Simulation summary

When orthorhombic Tl2GeI4 (P2_12_12, #18) is calculated with r²SCAN+rVV10, the ρ is 5.96 g/cm3 and the cohesion energy is 2.60 eV/atom. We ran r²SCAN+rVV10 on orthorhombic RbNbS3 (Cmc2_1, #36) and found that its ρ is 3.42 g/cm3, its energy relative to competing phases is 15 meV/atom and its cohesion energy is 4.65 eV/atom. When orthorhombic Hg2CdTe2I2 (I2_12_12_1, #24) is calculated with r²SCAN+rVV10, the ρ is 6.79 g/cm3, the energy relative to competing phases is 4 meV/atom and the cohesion energy is 1.93 eV/atom. Experiment gives CaCu (α, Pnma) a density of 3.52 g/cm³ (X-ray diffraction). We ran DFT-LDA on cubic CaCu (Pm-3m, #221) and found that its ρ is 4.30 g/cm3 and its electronic density of states at the Fermi level N(EF) is 0.71 per eV per atom. We ran r2SCAN meta-GGA on K2Au (I4/mcm) and found that its ρ is 3.76 g/cm3, its cohesion energy is 1.91 eV/atom and its electronic density of states at the Fermi level N(EF) is 0.42 per eV per atom. When tetragonal Li4P (I4_1/amd, #141) is calculated with r2SCAN meta-GGA, the ρ is 0.95 g/cm3, the energy relative to competing phases is 157 meV/atom, the cohesion energy is 2.42 eV/atom and the electronic density of states at the Fermi level N(EF) is 0.13 per eV per atom. Experiment gives Na2S2O8 (P-1) a density of 2.4 g/cm³ (298 K). We ran r2SCAN meta-GGA on Na2S2O8 (P-1) and found that its ρ is 2.58 g/cm3, its energy relative to competing phases is 74 meV/atom and its cohesion energy is 4.10 eV/atom. Measurements on CdO (Fm-3m) find a density of 8.15 g/cm³ (293 K, crystalline) and a cohesive energy of 3.1916 eV per atom (cubic, 0 K). When B1 CdO is calculated with r2SCAN meta-GGA, the ρ is 8.18 g/cm3, the energy relative to competing phases is -339 meV/atom and the cohesion energy is 3.21 eV/atom. When rhombohedral CsTlI2F4 (R-3m, #166) is calculated with r2SCAN meta-GGA, the ρ is 5.55 g/cm3, the energy relative to competing phases is 132 meV/atom and the cohesion energy is 2.77 eV/atom. When monoclinic Cs2Nb2OSe5 (P2_1, #4) is calculated with r²SCAN+rVV10, the ρ is 4.61 g/cm3, the energy relative to competing phases is 64 meV/atom and the cohesion energy is 4.54 eV/atom. When Sr2Rh2Ir3B4 (C2/m) is calculated with r2SCAN meta-GGA, the ρ is 10.49 g/cm3, the energy relative to competing phases is 26 meV/atom, the cohesion energy is 6.14 eV/atom and the electronic density of states at the Fermi level N(EF) is 0.35 per eV per atom. When trigonal HfBF (P-3m1, #164) is calculated with DFT (PBEsol), the ρ is 9.09 g/cm3 and the electronic density of states at the Fermi level N(EF) is 0.16 per eV per atom. As measured, K2SO4 (α) has a density of 2.66 g/cm³ (293 K). We ran r2SCAN meta-GGA on orthorhombic K2SO4 (Fddd, #70) and found that its ρ is 2.46 g/cm3, its energy relative to competing phases is 41 meV/atom and its cohesion energy is 4.29 eV/atom. We ran r²SCAN+rVV10 on monoclinic KNbSeBr4 (C2, #5) and found that its ρ is 4.04 g/cm3, its energy relative to competing phases is 43 meV/atom and its cohesion energy is 3.57 eV/atom. When cubic AlPBr4Cl4 (P-43m, #215) is calculated with r²SCAN+D4, the ρ is 2.45 g/cm3 and the energy relative to competing phases is 44 meV/atom. Measurements on Ta2C (hexagonal) find a density of 15 g/cm³ (theoretical (fully dense)) and a cohesive energy of 8.58 eV per atom (atomization energy from thermochemical data at 298 K). When orthorhombic Ta2C (Pnnm, #58) is calculated with DFT (PBE), the ρ is 14.87 g/cm3, the energy relative to competing phases is 36 meV/atom, the cohesion energy is 8.62 eV/atom and the electronic density of states at the Fermi level N(EF) is 0.27 per eV per atom.